First-principles data

Compound, Symmetry, Case, experiment, Method, Remark, Work function [eV]
trigonal Te, P3121, "(10-11) surface, 8.4 Å film", "Te (hexagonal, P3121): work function = 4.95 eV", PBE, -, 5.2
Ta2PdS6, No. 12, "two-dimensional crystal, 1-layer", -, PBE+D3(BJ), -, 5.6
3R-NbS2, R3m, "sheet, 3 layers", -, LDA, -, 6.3
BaCr2As2, No. 139, "(101)-oriented surface, 11.4 Å thin film", -, r2SCAN, not the ground state; doubtful, 4.0
NiFe, No. 12, "(100)-oriented surface, 8.3 Å thin film", -, r2SCAN, -, 4.9
manganese bismuth (MnBi), No. 194, "(11-20)-oriented surface, 4.2 Å thin film", -, MS2, -, 4.3
Ni2InSn, No. 225, "(110)-oriented surface, 4.5 Å thin film", -, PBE, -, 4.5
MoReS4, No. 12, "two-dimensional crystal, 1-layer", -, r2SCAN+rVV10, -, 4.6
ordered PtGe0.5Si0.5, No. 51, "(100)-oriented surface, 7.5 Å thin film", -, revPBE, -, 4.8
ordered YCI0.5Br0.5, No. 8, "two-dimensional crystal, 2 ML", -, r2SCAN, doubtful, 4.3
Al2CoCu, No. 123, "(110)-oriented surface, 8.0 Å thin film", -, LDA, -, 4.9
GST124 (GeSb2Te4), No. 166, "(10-11)-oriented surface, 11.3 Å thin film", -, r2SCAN, -, 4.9